compound & space group & case & method & remark & result \\
\hline
polar orthorhombic ZrO$_2$ (space group Pca2_1) with 9.38% of the cations replaced by Sc and 9.38% by V & - & no applied stress, one quasirandom Zr$_{26}$Sc$_3$V$_3$O$_{64}$ supercell, lowest-energy route found for polarity inversion of 32 f.u., path unconstrained & HSE06 on r2SCAN+rVV10 geometries & not checked against measurements & polarization switching barrier 4.4 meV per formula unit \\
acid hydrolysis of the Ge–N bond by aqueous H$_3$O⁺ in the GeF$_3$-NHGe(OH)$_3$ cluster model of an oxidized germanium nitride surface & - & associative pathway, 3 additional explicit waters, etchant concentration 1 mol/L & LC-ωPBE-D3(BJ)/SMD//B3LYP-D4 & this method missed its lab check; probably too high, as the hydronium must stay beside the bond & activation free energy at 25 °C (largest rise from the reactants or any earlier minimum, on or off the pathway) 55.2 kJ mol⁻¹; log10 of the per-bond transition state theory rate in s⁻¹ at 25 °C in 1 M etchant 3.1 \\
tantalum nitride (TaN) & P$\bar{6}$m2, #187 & Rh atom occupying a N lattice site (Rh$_{N}$) & RPBE on r2SCAN geometries & not checked against measurements & Rh impurity formation energy, referenced to bulk Rh and N$_2$ 8.55 eV \\
palladium silicide (Pd$_2$Si) & P$\bar{6}$2m, #189 & Bi dissolved, Δμ$_i$ ≤ 0 and vacancy E$_f$ ≥ 0 as the only bounds on the rich limits, no limits from other compounds & r2SCAN meta-GGA & this method missed its lab check; this route is in doubt & equilibrium activation energy for diffusion by the Pd vacancy mechanism, relative to its most stable site (Pd-rich limit) 5.20 eV; Q (V_Pd mechanism, equilibrium, Si-rich, from the most stable site) 1.33 eV \\
Hf$_{0.25}$Zr$_{0.75}$O$_2$:Sc (Pca2₁, 12.5% cation-site substitution, 3.12% of O sites vacant for charge balance) & - & stress-free, one Zr$_{21}$Hf$_7$Sc$_4$O$_{62}$ SQS, monodomain, 1 = long axis, 3 = polarization direction with fluorite as the nonpolar reference & r2SCAN+rVV10 & not checked against measurements & C$_{11}$ 309 GPa; C$_{22}$ 391 GPa; C$_{33}$ 402 GPa; C$_{23}$ 134 GPa; C$_{13}$ 100 GPa; C$_{12}$ 142 GPa \\
4H-silicon carbide & P6$_3$mc, #186 & Al atom occupying a C lattice site (Al$_{C}$), 4H host, Al at a hexagonal C site (off-site relaxed, interstitial + vacancy-like), charge +3, 2 unpaired electrons, without free-carrier scattering, 1e20 defects per cm³ & PBEsol (partly with r2SCAN force constants) + T-matrix and Boltzmann transport & the same calculation in r2SCAN missed its lab check on dopants that give free carriers; the defect's scattering is probably a little low; leaves out scattering by the defect's spin or reorientation; from a small supercell, whose images affect the defect strongly & lattice thermal conductivity perpendicular to the c axis at 300 K 128 W m⁻¹ K⁻¹; lattice thermal conductivity along the c axis at 300 K 105 W m⁻¹ K⁻¹ \\
bixbyite indium oxide & Ia$\bar{3}$, #206 & complex formed by a Mg atom occupying an In lattice site and an In-site vacancy (Mg$_{In}$–V$_{In}$), on In bonded to 6 O at 2.18 Å on average and In bonded to 6 O at 2.19 Å on average, magnetization 4 μB per cell at charge +2 and 3 μB per cell at charge +1 & HSE06 hybrid DFT & the same atoms are lower as another defect; the host also self-traps holes; such energies were too low in their lab check & vertical photoionisation energy for hole release from charge state +2 1.50 eV \\
HF$_2$⁻-mediated Si–N bond breaking in the Si(OH)$_3$-NH$_2$ cluster model of silicon nitride in water & - & associative pathway, 2 additional explicit waters, etchant concentration 1 mol/L & ωB97M-V/SMD//B3LYP-D4 & this method missed its lab check; the change with temperature is unreliable; ωB97M-V's Si-N barriers are far below those from measured etch rates & free energy of activation ΔG$_{act}$ (80 °C, max. rise from reactants or any prior minimum) 49.8 kJ mol⁻¹; log10 of the per-bond transition state theory rate in s⁻¹ at 80 °C in 1 M etchant 5.5 \\